compound  space group  system  theory  remark  result
wurtzite AlN  No. 186  complex of a substitutional Mg impurity at the Al site and a substitutional C impurity at the N site, 0 charge state, spin-1, near-Cs symmetry  PBEsol on HSE06 geometries  the ground state is unsure  sum of Al atomic spin populations 0.16 electrons; sum of C atomic spin populations 1.15 electrons; sum of Mg atomic spin populations 0.06 electrons; sum of N atomic spin populations 0.63 electrons
alpha-Al2O3  R-3c  C on O's site next to Cl on O's site, charge 0, spin 1/2, about C1 symmetry  r²SCAN on HSE06 geometries  -  sum of Al atomic spin populations 0.09 electrons; sum of C atomic spin populations 0.74 electrons; sum of Cl atomic spin populations 0.06 electrons; sum of O atomic spin populations 0.12 electrons